Calculated properties

We ran MACE-MPA-0 (machine-learned potential) on ilmenite TiFeO3 (R-3) (+2.4% biaxial strain in the (0001) plane, other dimensions held) and found that its energy relative to the unstrained cell is 16.37 meV/atom and its mean in-plane stress, positive in tension is 9.558 GPa.

We ran PET-MAD-S 1.6 (machine-learned potential) on defect chalcopyrite CdAl2S4 (I-4) (+2.4% biaxial strain in the (110) plane) and found that its energy relative to the unstrained cell is 7.263 meV/atom and its mean in-plane stress, positive in tension is 2.069 GPa.

We ran SevenNet-l3i5 (machine-learned potential) on tetragonal Ru7Co (P4/mmm) (uniaxial strain ε = +1.6% along [001]) and found that its energy relative to the unstrained cell is 1.604 meV/atom and its uniaxial stress, positive in tension is 2.447 GPa.

When Zr4Co2In5 (P2/m) (+3% biaxial strain in the (001) plane) is calculated with PET-OMAD-S (machine-learned potential), the energy relative to the unstrained cell is 14.91 meV/atom and the mean in-plane stress, positive in tension is 4.095 GPa.

We ran hybrid DFT (HSE06) on cubic Al3GaAs4 (P-43m) ((111) in-plane biaxial strain of +4.5%, no out-of-plane cell relaxation) (remark: doubtful: it includes the strain energy of another functional's geometry) and found that its energy relative to the unstrained cell is 76.73 meV/atom.

When Sc2InN3 (P4/mmm) (+3% uniaxial strain along [001]) is calculated with DFT-PBEsol, the energy relative to the unstrained cell is 7.987 meV/atom and the uniaxial stress, positive in tension is 6.976 GPa.

We ran PET-OMat-S (machine-learned potential) on tetragonal Zn2SSe (P-4m2) (under uniaxial strain of +2.4% in the [001] direction, other dimensions fixed) and found that its energy relative to the unstrained cell is 3.316 meV/atom and its uniaxial stress, positive in tension is 2.014 GPa.

When Cu2InAlSe4 (I-4) (+1.5% uniaxial strain along [100]) is calculated with PET-OMat-S (machine-learned potential), the energy relative to the unstrained cell is 0.683 meV/atom and the uniaxial stress, positive in tension is 0.621 GPa.

We ran DFT-PBE on ZnWO4 (P2/c) (+2% uniaxial strain along [010]) and found that its energy relative to the unstrained cell is 1.392 meV/atom and its uniaxial stress, positive in tension is 2.030 GPa.

When monoclinic TiCrN2 (P2/m) (+3% [001]/[010] shear strain) is calculated with MACE-MPA-0 (machine-learned potential), the energy relative to the unstrained cell is 2.987 meV/atom and the shear stress is 3.627 GPa.

When MgZnW2O8 (P2) (+2% biaxial strain in the (001) plane) is calculated with MACE-MPA-0 (machine-learned potential), the energy relative to the unstrained cell is 5.819 meV/atom and the mean in-plane stress, positive in tension is 3.741 GPa.

When SiC (R-3m) (-1.6% uniaxial strain along [11-20]) is calculated with SevenNet-l3i5 (machine-learned potential), the energy relative to the unstrained cell is 2.529 meV/atom and the uniaxial stress, positive in tension is -4.413 GPa.